DFT results

Calculations on a neutral N vacancy in Zr2ZnN in Cmcm with r2SCAN meta-GGA yield a ΔM_tot per vacancy of 0.00 Bohr magnetons. With r2SCAN+U, we obtain for a neutral O vacancy in Mg3MnO4 in #12 a ΔM_tot per vacancy of 0.00 Bohr magnetons. Calculations on a neutral vanadium vacancy in HfVIr in #74 with r2SCAN meta-GGA yield a ΔM_tot per vacancy of 0.00 Bohr magnetons. With r2SCAN meta-GGA, we obtain for a neutral Mg vacancy in SrMg2N2 in #164 a ΔM_tot per vacancy of 1.96 Bohr magnetons. Calculations on a neutral Fe vacancy in iron diboride in #62 with r2SCAN meta-GGA yield a ΔM_tot per vacancy of 0.00 Bohr magnetons. With r2SCAN meta-GGA, we obtain for a neutral O vacancy in HgTi(BO3)2 in #148 a ΔM_tot per vacancy of 0.00 Bohr magnetons. With r2SCAN+rVV10, we obtain for a neutral Se vacancy in Ba7AgGa5Se15 in P31c a ΔM_tot per vacancy of 0.00 Bohr magnetons. With r2SCAN meta-GGA, we obtain for a neutral S vacancy in Ag2BeGeS4 in #82 a ΔM_tot per vacancy of 0.00 Bohr magnetons. With r2SCAN+rVV10, we obtain for a neutral Sb vacancy in stibnite-type BiSbSe3 a ΔM_tot per vacancy of 1 Bohr magnetons. Calculations on a neutral O vacancy in NaYIrO4 in #38 with r2SCAN meta-GGA yield a ΔM_tot per vacancy of -0.27 Bohr magnetons. With r2SCAN meta-GGA, we obtain for a neutral Pb vacancy in Rb2Pb2O3 in I213 (remark: unsure) a ΔM_tot per vacancy of 0.00 Bohr magnetons. With r2SCAN meta-GGA, we obtain for a neutral N vacancy in CaHfN2 in #96 a ΔM_tot per vacancy of 0.00 Bohr magnetons.